First-principles data

Ga-site Al with added H close to the a-SiO2/a-InGaZnO4 interface, 6.4 Å into the amorphous InGaZnO4 from interface 1 by hybrid DFT (HSE06) (remark: one site in one model; not checked against measurements) → E_bind of H (isolated-atom reference, positive = stable against loss of the atom), E_F at the amorphous InGaZnO4 VBM 5.54 eV, binding energy with respect to atomic H (positive = exothermic binding) at E_F = E_V + E_g/2 of amorphous InGaZnO4 4.22 eV, binding energy of H relative to a free H atom (positive if bound), Fermi level at the CBM of amorphous InGaZnO4 2.91 eV
In-site W with added H close to the a-Al2O3/a-In3GaZn2O8 interface, 2.5 Å into the amorphous In3GaZn2O8 from interface 1 by HISS (remark: one site in one model; includes a wider rearrangement of the stack; not checked against measurements) → binding energy E_b referenced to an isolated H atom, positive for a bound state, with the defect charge unchanged at +2 2.79 eV